DFT results

We ran LAK on r2SCAN geometries on an O atom (bonded to 1 In, 1 Ga and 2 Zn at 1.86 to 2.38 Å) in amorphous InGaZnO4 (defect-free, quenched sample 7) (remark: such values missed their lab check; a learned potential made the glass) and found that its nuclear quadrupole coupling constant C_Q of ¹⁷O is 3.74 MHz.